Calculated properties

HSE06 hybrid DFT run on La2Se3 (lanthanum selenide) in Pnma, no. 62 finished: computed band gap = 1.13 eV; vs measured: La2Se3 (I-43d): band gap 2.3 eV
r2SCAN meta-GGA run on Ba-Ru-Al compound BaRuAl4 in Pmma, no. 51 finished: computed band gap = 0.00 eV
HSE06 hybrid DFT run on Pd2GeO6 in Pnnm finished: computed band gap = 1.81 eV
r2SCAN meta-GGA run on Sc-Ni-Ga compound ScNiGa5 in P4/mmm, no. 123 finished: computed band gap = 0.00 eV